Calculated properties

TM run on triclinic InGa5P3Sb3 [P1, No. 1], neutral antisite antimony on the gallium sublattice (Sb_Ga) (site 5 of 5), 24-atom cell finished: calculated electronic gap between occupied and empty levels = 0.000 eV
DFT-PBEsol run on monoclinic Tl2ReCl2Br4 [C2/m, No. 12], (1 1 0) facet, 11.5 Å film (remark: not the ground state) finished: IP = 5.46 eV
DFT-HSE06 run on gamma-tungstia (remark: doubtful) finished: E_f = -2.12 eV/atom; vs experiment: formation enthalpy -842.7 kJ/mol (monoclinic, 298 K)
PBEsol+DMFT run on tetragonal RhPt4 [I4/m, No. 87] finished: maximum PM-phase persistent d-shell moment = 0.285 μ_B, largest instantaneous d-electron local moment = 1.310 μ_B, ratio of the quasiparticle effective mass to the band mass = 1.096
DFT-r2SCAN run on monoclinic WTiO4 [P2_1, No. 4] (remark: doubtful: the gap is so narrow that the bands may be crossed or inverted) finished: calculated direct gap Eg,dir = 0.177 eV
DFT-r2SCAN run on orthorhombic V2W2CN3 [Fmm2, No. 42] finished: lattice constant a = 5.486 angstrom, cell parameter along the b axis = 5.655 angstrom, c lattice constant = 9.744 angstrom
r²SCAN+rVV10 run on vacancy-ordered double perovskite Rb2HfCl6 [Fm-3m], (111) surface, 5.8 Å film finished: IP = 7.26 eV
DFT-HSE06 run on orthorhombic Zr3SiN [Cmcm, No. 63], (1 0 0) facet, 5.1 Å film finished: electronic density of states near the Fermi level (within about 0.2 eV) = 0.522 states/eV per atom
HISS run on AcPtI, neutral missing platinum atom (V_Pt) in a sheet, 24-atom cell finished: IP = 4.53 eV
PET-OMat-S (machine-learned potential) run on monoclinic Hf2Zr2TaNb3Sn4 [C2, No. 5] finished: bulk modulus K = 125 GPa
DFT-r2SCAN run on monoclinic ZrTiTe4 [P2/m, No. 10], calcium on the titanium site (Ca_Ti), 1 in 4 (remark: doubtful: it includes the strain energy of another functional's geometry) finished: ΔE_sub = -0.34 eV
DFT-r2SCAN run on Ta2Mn [I4/mmm], (001) surface, 19.3 Å film finished: surface energy per unit area = 3.35 J/m^2
DFT-r2SCAN run on filled skutterudite YRu4P12, sulfur on the phosphorus site (S_P), 1 in 24 finished: ΔE_sub = -0.30 eV
DFT-HSE06 run on CdZn3S4 [Cm], neutral S vacancy (site 1 of 4), 32-atom cell, from the pure elements finished: formation enthalpy = 3.42 eV
DFT-r2SCAN run on Cd9Hg6Te2Se13 [Cm], close pair finished: energy change ΔE on forming the pair from isolated defects = -0.074 eV
DFT-r2SCAN run on orthorhombic Ru3Co2NiCu2 [C222, No. 21], gold on the cobalt site (Au_Co) (site 2 of 2), 1 in 8 finished: lattice constant a = 5.233 angstrom, cell parameter along the b axis = 7.266 angstrom, c lattice constant = 5.220 angstrom, mean distance between the dopant and its 12 nearest neighbours = 2.672 angstrom, per-atom volume change ΔV/V0 = 1.742 %
HSEsol run on rock-salt TaC [Fm-3m], Pd substituting for Ta, 1 in 16 finished: electronic density of states near the Fermi level (within about 0.4 eV) = 0.294 states/eV per atom
DFT-r2SCAN run on orthorhombic ZrTa2C [Cmmm, No. 65], (1 0 0) facet, 4.8 Å film finished: surface energy per unit area = 2.28 J/m^2
HISS+SOC run on orthorhombic CsLiCu2Br4 [I222, No. 23], (0 1 0) facet, 12.5 Å film finished: electron affinity (EA) = 2.49 eV
DFT-HSE06 run on orthorhombic Cs2P3 [Fmmm, No. 69] finished: calculated bandgap = 1.49 eV
DFT (LDA) run on D019 Ni3Sn, cadmium on the nickel site (Cd_Ni), 1 in 18 (remark: doubtful: it includes the strain energy of another functional's geometry) finished: ΔE_sub = 1.19 eV
PET-OMat-S (machine-learned potential) run on LaScPtNiZn4 [Amm2] finished: E_f = -0.51 eV/atom
DFT-r2SCAN run on monoclinic Mg2AuGa2 [C2/m, No. 12], silver on the magnesium site (Ag_Mg) (9-fold site), 1 in 12 finished: electronic density of states near the Fermi level (within about 0.4 eV) = 0.280 states/eV per atom
DFT-HSE06 run on V2TiO5 [Cmcm], (001) surface, 4.9 Å film finished: average nearest-neighbour interatomic distance = 1.842 angstrom, film thickness measured between the outermost atomic centers = 3.173 angstrom, shortest interatomic distance d_min = 1.760 angstrom